Computed values

Cs3Ag2Cl3IBr in I-4m2 was studied in PBEsol (remark: doubtful: the cell and its end members may not have kept one structure), where its formation energy referenced to the I4/mmm phases of Cs3Ag2Cl3Br2 and Cs3Ag2Cl3I2 equals -2.246 meV atom⁻¹.
Mn4RhCo3 in I4/mmm was studied in SOGGA, where its electronic density of states near the Fermi level (within about 0.4 eV) equals 0.836 states/eV per atom, its DOS spin polarization near EF equals 71.45 % and its maximum atom-resolved spin moment equals 2.962 Bohr magnetons.
F substituting for O (next to 1 Cd and 3 Zn) in Mg2CdZnO4 in P3m1 (1 in 16) was studied in SevenNet-l3i5 (machine-learned potential), where its substitution energy equals -0.56 eV.
Within PBEsol, Bi substituting for Se (Bi(Se)) (site 1 of 3) in Be2Zn5S4Se3 in R3m (1 in every 9 substituted) is found to have a substitution energy of 3.35 eV.